First-principles data

Within PBE+D3(BJ), In2AlGaN2As2 in Pmm2 (2 + 2 superlattice) is found to have a density of states within about 0.4 eV of the Fermi energy of 0.241 states/eV per atom.

Within HSE03, a 2D sheet of BiSbSeTe2 (180°-twisted bilayer, Te-on-Se stacking) (remark: doubtful) is found to have an electron affinity χ of 4.39 eV.

A 2D sheet of NbSe2 (2L, parallel orientation, Se eclipsing Se) was studied in DFT (r2SCAN), where its work function φ equals 5.70 eV.

Zr2Ta2C2PN in P4/mmm (1 + 1 superlattice) was studied in DFT-PBEsol, where its computed E_gap equals 0.00 eV.

Within hybrid DFT (HSE06), a 2D sheet of ordered In0.5Ga0.5S (remark: doubtful) is found to have an electron affinity χ of 4.12 eV.

Within DFT (LDA), a 2D sheet of NbNBr (remark: doubtful: it includes the strain energy of another functional's geometry) is found to have a heat of formation of -0.92 eV/atom.

Within PBE+D3(BJ), a 2D sheet of MoS2 (bilayer, one layer rotated by 180°, S directly above S) is found to have a lattice parameter along the a axis of 3.150 angstrom, a nearest-neighbor distance averaged over all atoms of 2.401 angstrom, a separation of the outermost nuclei along the surface normal of 9.767 angstrom and a distance between the centres of the two layers of 6.630 angstrom.

Within DFT-PBE, ScNb in P-6m2 (3 + 3 superlattice) is found to have a mean atomic volume of 21.3 Å³ per atom.

ordered Sn0.5Si0.5 in R-3m, no. 166 was studied in PET-OMAD-S (machine-learned potential), where its mean atomic volume equals 26.5 Å³ per atom.

Within WC, MgZnPI in Pm (3 + 3 superlattice) (remark: doubtful: it includes the strain energy of another functional's geometry) is found to have a heat of formation of -0.45 eV/atom.

TaSbNb2C2S2 in Pmn21, no. 31 (superlattice, 2/2 stacking) was studied in AM05, where its mean atomic volume equals 14.4 Å³ per atom.

A sheet of InGaTe2 (two layers, parallel, Te over Ga) was studied in PBE0+D3(BJ)-ATM, where its computed E_gap equals 2.01 eV.